Computed values

cubic Nb (#229), isolated [100] nanowire with a diameter of 1.32 nm, made, 25 atoms per repeat, 300 K, current along the wire by RPBE on rescaled r2SCAN geometries (remark: not checked against measurements; functionals differ widely on its moments; the k-mesh may miscount a channel) -> ballistic Landauer conductance 29.9 G₀, Sharvin conductance per unit cross section GSh/A 1.66 ×10¹⁵ S/m², ballistic G/A as a fraction of the bulk value 0.879, conductivity normalised by its bulk value at the same constant τ 0.631
the reaction Ni(CH2CHCH)* → Ni* + CH2CHCH* on Ni-terminated δ-Ni2Si(100) (axes b < a < c) by optB88-vdW//rev-vdW-DF2 (remark: this method puts whole depositions too far uphill) -> ΔE of reaction with adsorbates at infinite separation 0.01 eV
elementary step *PO → *O + *P on the Al/Ni-terminated (110) surface of NiAl by rev-vdW-DF2 (remark: not checked against measurements) -> ΔE of reaction with adsorbates at infinite separation -0.85 eV
dissociative electron capture by gaseous GaHI to give GaI⁻ and atomic hydrogen by ωB97M-V//ωB97X-D3(BJ) (remark: not checked against measurements) -> thermodynamic threshold (T = 0 K) 0.54 eV
ring-closed C(CH2CH3)(SiCl2)CHCHCHCH adsorbed on the silicon-terminated (111) face of CoSi2 by rev-vdW-DF2 -> shortest interfacial Si–Co bond, adsorbate Si to surface Co 2.33 angstrom, shortest Si(adsorbate)–Si(surface) bond length 2.69 angstrom, shortest interfacial C–Si bond, adsorbate C to surface Si 1.99 angstrom, shortest interfacial C–Co bond, adsorbate C to surface Co 2.25 angstrom, largest C-C bond length inside the adsorbate 1.60 angstrom, carbon–silicon bond length in the adsorbate 1.90 angstrom
Ir/1T-SnS2 monolayer with one upper-face S monovacancy (one Ir atom, no substrate) by RPBE on r2SCAN+rVV10 geometries (remark: not checked against measurements; from below, a trap on the path costs more to leave) -> out-of-plane diffusion barrier across the sheet from the top side, from the landing site 2.01 eV, permeation barrier through the sheet from the lower side, relative to the adsorption site where the atom lands 1.82 eV
HfZrO4 (Pc), vacancy of Zr, net spin 0 μB at charge -2 and 1 μB at charge -3, in a metastable form at charge -2 by HSE06 (remark: a lower electronic state was found; one charge is never the lowest (negative U); such values missed their lab check) -> Franck–Condon shift dFC in charge state -2, from the geometry of charge state -3 2.36 eV, dimensionless Huang–Rhys coupling constant S for the defect relaxing in charge state -2 from its charge -3 geometry 43, effective phonon energy ħΩ in charge state -2, along the -2/-3 configuration coordinate 52 meV, effective phonon energy ħΩ in charge state -3, along the -2/-3 configuration coordinate 29 meV
H adatom on hydroxylated monoclinic HfO2(001) with 7.6 bridging OH per nm², coverage 0.95 per nm² by rev-vdW-DF2//r2SCAN+rVV10 (remark: not checked against measurements) -> adsorption energy (negative if bound) -0.66 eV, adsorption energy referenced to half a gas-phase H2 molecule 1.77 eV
amorphous Al2O3 with 7.2 OH per nm², reaction O-H* + Ru(tmm)(CO)3 → O-Ru(CO)3(tmm·H)* (Ru(tmm)(CO)3 = tricarbonyl(trimethylenemethane)ruthenium) at a full inhibitor layer of bis(dimethylamino)dimethylsilane (bound by SiMe2(NMe2)2 + H* → SiC4H12N* + C2H7N; 1.8 per nm²), 1.11 nm² cell by ωB97M-V//r2SCAN+rVV10 (remark: not checked against measurements; an unconfirmed saddle; one patch of a glass that a learned potential made; the slab has a lower form) -> apparent activation energy relative to the separated reactants 1.09 eV, activation energy Ea referenced to the adsorbed state 1.69 eV, change in transition-state energy on inhibition, inhibited minus uninhibited, most favourable site on each surface 0.44 eV
isolated He⁰–Hg⁰ atom pair, lowest electronic state found, spin-unrestricted by scalar-relativistic Hartree-Fock (remark: unlike r2SCAN's) -> N↑ − N↓ at 0.45 Å separation 2, N↑ − N↓ at 0.5 Å separation 2, N↑ − N↓ at 0.6 Å separation 2, N↑ − N↓ at 0.7 Å separation 2, N↑ − N↓ at 0.8 Å separation 2
GaN (P63mc) with Cd on 1.39% of the Ga sites (6.1×10²⁰ cm⁻³), periodic array of neutral dopants, at the undoped r2SCAN lattice, no spin-orbit coupling by r²SCAN (remark: not checked against measurements; its carriers are neither clearly free nor bound) -> total magnetic moment per dopant 0.58 μ_B, atom-resolved magnetic moment M(Cd) 0.03 μ_B, magnetic moment μNN on the neighbors of Cd 0.20 μ_B
pristine TiN(100), H2 adsorbed on a full inhibitor layer of ethanol (bound by EtOH → C2H5O* + ½ H2; 6.7 per nm²), 1.78 nm² cell by r2SCAN+rVV10 -> nearest-neighbour distance from the molecule's H to surface Ti 2.12 angstrom, Bader net charge of the adsorbate -0.01 e
elementary step CH2CH* → CH2* + CH* on the Ru/Si-terminated (110) surface of RuSi in the CsCl structure type by RPBE//rev-vdW-DF2 -> reaction barrier measured from the adsorbed reactant 1.62 eV
elementary step Al(CH3CH(CH2)CH3)2Br* → Al(CH3CH(CH2)CH3)Br* + CH3CH(CH2)CH3* on the Al termination of γ-TiAl(110) by harmonic transition-state theory on r2SCAN+rVV10//rev-vdW-DF2 (remark: the same calculation in rev-vdW-DF2 missed its lab check on barriers; the slab's lower magnetic state isn't used) -> log10 kf(200 °C) in s⁻¹ 11.9, log10 kf(300 °C) in s⁻¹ 12.1, log10 kf(400 °C) in s⁻¹ 12.2, 300 °C reverse rate constant per site at unit coverages, log10(k/s⁻¹) 10.5, log10 of the reactive sticking probability at 300 °C 0.0
α-cristobalite SiO2(101) with 4.9 single silanols per nm², etch step (*O)3GeF + HF(g) → (*O)2GeF2 + *OH (HF breaking the Ge-O back bond; Ge in place of the reacting Si atom), 1.63 nm² cell by HSE06-D3(BJ)//r2SCAN+rVV10 with a CCSD(T) cluster correction (remark: r2SCAN+rVV10 missed its lab check on barriers; a lower path may exist) -> forward barrier from the adsorbed state 1.63 eV, ETS (relative to separated reactants) 1.02 eV, reverse barrier 1.10 eV
elementary step *ScCl3 + *Al → *ScCl2 + *AlCl on the Al–Sc-terminated (111) surface of Al3Sc by harmonic transition-state theory on RPBE//rev-vdW-DF2 -> log10 of the forward rate constant in s⁻¹ at 200 °C, per site at unit coverages 5.0, log10 of the forward rate constant in s⁻¹ at 300 °C, per site at unit coverages 6.3, log10 of the forward rate constant in s⁻¹ at 400 °C, per site at unit coverages 7.3, 300 °C reverse rate constant per site at unit coverages, log10(k/s⁻¹) 9.7
N2H4* + Br* -> NH2NH* + HBr* on Mo (111) by r2SCAN+rVV10//rev-vdW-DF2 (remark: not checked against measurements) -> ΔE of reaction with adsorbates at infinite separation 1.51 eV
reaction CHFI⁺(g) → CFI⁺(g) + H(g) by ωB97M-V//ωB97X-D3(BJ) (remark: not checked against measurements) -> dissociation energy at 0 K 4.59 eV
bixbyite In2O3 (Ia-3), interstitial H next to interstitial O, charge -1 by r²SCAN (remark: such values missed their lab check, which had only other elements) -> initial-state contribution to the In 3d XPS binding-energy shift from the pristine crystal, averaged over 3 atoms 2.3 Å from the defect centre -0.48 eV, initial-state contribution to the In 3d XPS binding-energy shift from the pristine crystal, averaged over 3 atoms 3.1 Å from the defect centre -0.41 eV, initial-state contribution to the In 3d XPS binding-energy shift from the pristine crystal, averaged over 3 atoms 4.3 Å from the defect centre -0.51 eV
ZrO2:La (12.5 cat%) in the monoclinic P21/c phase with compensating V_O on 3.12% of sites, clamped to the polar phase's (001) plane at +2% biaxial strain, in its own lowest orientation, one quasi-random Zr28La4O62 cell by r2SCAN+rVV10 (remark: not checked against measurements) -> pseudocubic lattice parameter, shortest axis 5.220 angstrom, intermediate axis length of the pseudocubic unit cell 5.243 angstrom, maximum pseudocubic lattice parameter 5.380 angstrom
amorphous In-Ga-Zn oxide (In:Ga:Zn = 4:2:3), Ga atom (bonded to 5 O; 3.56 Å from the defect) at interstitial H (charge -1; as H on metal; nearest metals Zn at 1.6 Å, Zn at 2.0 Å, Ga at 2.5 Å, In at 3.2 Å and In at 3.2 Å) by r²SCAN (remark: not checked against measurements; a learned potential made the glass; usually not the lowest form at this charge; without the cell's charged background, about 0.2 eV higher per unit of positive charge; with the core hole its sign may differ) -> initial-state ΔBE(Ga 1s) vs. the Ga mean in the defect-free film 0.30 eV, initial-state ΔBE(Ga 1s) vs. the same atom without the defect 0.03 eV
zinc-blende SiGe (#216), iron interstitial, an ordered alloy, charge +1, spin 3/2, about C3v symmetry, nucleus: Ge with 4 Si at 2.40 to 2.44 Å and 1 Fe at 2.84 Å, 2.84 Å from the atom with the most spin, mean of 3 alike by DD-PBE0 on HSE06 geometries (remark: the isotropic part lacks core polarization) -> isotropic ⁷³Ge hyperfine constant -3.10 MHz, ⁷³Ge axial hyperfine parameter b (defined by A∥ = a + 2b) 0.26 MHz
CH2C(CH)CH2* + O* -> CH2C(C)CH2* + OH* on Ru (0001) by harmonic transition-state theory on r2SCAN+rVV10//rev-vdW-DF2 (remark: the same calculation in rev-vdW-DF2 missed its lab check on barriers) -> log10 of the forward rate constant in s⁻¹ at 200 °C, per site at unit coverages -2.5, log10 of the forward rate constant in s⁻¹ at 300 °C, per site at unit coverages 0.2, log10 of the forward rate constant in s⁻¹ at 400 °C, per site at unit coverages 2.2, 300 °C reverse rate constant per site at unit coverages, log10(k/s⁻¹) 3.7
H2S adsorbed on fluorinated rutile GeO2(110), with 5.6 terminal F and 5.6 bridging F per nm², coverage 0.93 per nm², intact by r2SCAN+rVV10 -> total Bader charge summed over the adsorbate atoms, net of nuclear charge 0.12 e, adsorption-induced vacuum level shift -0.24 eV
rhombohedral Al4Zr3C6 (#166), r2SCAN structure by PBEsol + Boltzmann transport with a constant relaxation time (remark: the same calculation in r2SCAN missed its lab check on Hall coefficients for a constant mean free path; a component's sign depends on the scattering that is assumed; may not be converged; so anisotropic that a polycrystal's value can lie far from the mean) -> normal Hall coefficient at 295 K (low field along a, negative for n-type conduction) 0.128 ×10⁻¹⁰ m³/C, low-field ordinary Hall coeff. (295 K, B ∥ c, n-type negative) -0.774 ×10⁻¹⁰ m³/C, direction-averaged ordinary low-field Hall coefficient RH at 295 K (negative for electrons) -0.173 ×10⁻¹⁰ m³/C
gaseous dicobalt hexacarbonyl tert-butylacetylene (CCTBA), C atom (bonded to 3 H and C; one of 3 alike), isolated molecule by r2SCAN+rVV10 -> C–H bond length 1.09 angstrom, C–C bond length 1.54 angstrom
wurtzite GaN with Y on 16.7% of the cation sites, (0001) film at +2% biaxial strain, one quasi-random Ga40Y8N48 cell by LDA (remark: not checked against measurements) -> longitudinal sound velocity v33^D 6.93 km s⁻¹
w-Al0.67Sc0.33N:B with B at 16.7% of cation sites, (0001) film at +3% biaxial strain, one quasi-random Al24Sc16B8N48 cell by LDA (remark: the same calculation in r2SCAN+rVV10 missed its lab check) -> k_t² 26.3 %
Si3N4 on (111)-oriented Si, N atom (bonded to 1 H at 1.01 Å and 2 Si at 1.70 to 1.75 Å; 4.6 Å into the amorphous Si3N4 from the interface) in a stack by HSE06 (remark: one small model of the interface) -> ground-state IAO charge of N -1.04 e
stepped Si(001)-2x1:H surface, SB steps, no rebonding at the edge, reaction AsH3(g) + H* → AsH2* + H2(g) (exchange with a surface group; the two bonds swap partners) at a surface Si atom at a step's edge, 4.73 nm² cell by ωB97M-V//r2SCAN+rVV10 with a CCSD(T) cluster correction (remark: not checked against measurements) -> pre-reaction adsorption energy, negative when bound -0.27 eV, E_rxn (separated products vs. separated reactants) -0.30 eV, reaction energy ΔE, separated reactants → adsorbed products (before desorption) -0.34 eV, energy required to desorb the gaseous product 0.03 eV
fivefold-coordinated site on the α-AlF3 (01-12) surface, ligand transfer F* + AlCl3 → Cl* + AlFCl2, which hands Cl to a top Al atom (originally bonded to 5 F), 1.92 nm² cell by RPBE//r2SCAN+rVV10 (remark: not checked against measurements; the ligand ends on another atom) -> reaction energy at infinite separation of both reactants and products 0.20 eV
WF6 adsorbed at the bare (010) face of β-Ga2O3, coverage 0.73 per nm², intact by ωB97M-V//r2SCAN+rVV10 (remark: not checked against measurements; the surface is metastable, as it has a lower form; at best metastable, as a reacted form is lower in r2SCAN+rVV10; a bond of the surface opens) -> adsorption energy (negative if bound) -2.74 eV